First-principles data

At the OFR2 level, Co-site Ga in CoFe<sub>3</sub>Nb<sub>2</sub> (No. 166) (on 1 of 4 sublattice sites) shows an average DOS within approximately ±0.4 eV of the Fermi level of 1.245 states/eV per atom, a spin polarization near the Fermi level of 2.17 %, a total magnetic moment per cell of 21.51 μB and a maximum local spin moment of 1.851 μB.
At the BEEF-vdW level, Ru-site Ni (next to 1 Hf and 7 Sc) in HfRu<sub>3</sub>Sc<sub>2</sub> (No. 164) (on 1 of 18 sublattice sites) shows an average DOS within approximately ±0.4 eV of the Fermi level of 0.584 states/eV per atom.
At the HSE level, a neutral Ru vacancy defect (14-fold site) in MoRu<sub>3</sub>V<sub>2</sub> (No. 123) (calculated in a cell of 24 atoms) shows an average DOS within approximately ±0.4 eV of the Fermi level of 0.632 states/eV per atom.
According to r²SCAN, Cu substituting for In in D019 Ti3In (P63/mmc) (16.7% Cu) has an average DOS within approximately ±0.4 eV of the Fermi level of 1.217 states/eV per atom.
At the r2SCAN+SOC level, Mo<sub>2</sub>NbV (No. 225) shows an average DOS within approximately ±0.4 eV of the Fermi level of 0.725 states/eV per atom.
According to r²SCAN, a neutral Pd vacancy defect (12-fold site) in Pd<sub>6</sub>Sb<sub>2</sub>Sn (No. 189) (calculated in a cell of 27 atoms) has an average DOS within approximately ±0.4 eV of the Fermi level of 0.381 states/eV per atom.
According to HSE, CoNb3S6 (P6322) (remark: doubtful: a missing or small moment may come from starting with too little spin, or none) has an average DOS within approximately ±0.4 eV of the Fermi level of 0.184 states/eV per atom.
According to AM05, Ag<sub>3</sub>Cu<sub>2</sub> (No. 166) has an average DOS within approximately ±0.4 eV of the Fermi level of 0.288 states/eV per atom.
At the SCAN+rVV10 level, a neutral Sc vacancy defect (10-fold site) in Sc<sub>3</sub>Si<sub>5</sub> (No. 1) (calculated in a cell of 32 atoms) shows an average DOS within approximately ±0.4 eV of the Fermi level of 0.333 states/eV per atom.
According to r²SCAN, a neutral Pd vacancy defect (next to 4 Ni and 8 Pd) in AgNiPd<sub>6</sub> (No. 123) (calculated in a cell of 32 atoms) has an average DOS within approximately ±0.4 eV of the Fermi level of 1.016 states/eV per atom, a spin polarization near the Fermi level of -42.29 %, a total magnetic moment per cell of 10.86 μB and a maximum local spin moment of 1.128 μB.
According to r2SCAN+rVV10, Mn-site Ti in L12 MnNi<sub>3</sub> (No. 221) (on 1 of 8 sublattice sites) has an average DOS within approximately ±0.4 eV of the Fermi level of 0.601 states/eV per atom, a spin polarization near the Fermi level of -25.48 %, a total magnetic moment per cell of 38.99 μB and a maximum local spin moment of 3.656 μB.
At the r2SCAN+D3(BJ) level, Se substituting for S in V2CS2 (R-3m) (1 in 14) shows an average DOS within approximately ±0.4 eV of the Fermi level of 0.354 states/eV per atom.